Q: What does r2SCAN+rVV10 give for fluorite-type CoSi2 in Fm-3m (-1% biaxial strain in the (111) plane)?
A: The resistivity times mean free path, ρλ (in the basal plane) is 9.152 10⁻¹⁶ Ω m², the resistivity times mean free path, ρλ (along c) is 9.416 10⁻¹⁶ Ω m², the energy relative to the unstrained cell is 2.905 meV/atom and the mean in-plane stress, positive in tension is -3.762 GPa.

Task: estimate the r2SCAN meta-GGA result for BaCaMg in I4mm.
Answer: resistivity times mean free path, ρλ (in the basal plane) 21.74 10⁻¹⁶ Ω m² and resistivity times mean free path, ρλ (along c) 21.75 10⁻¹⁶ Ω m²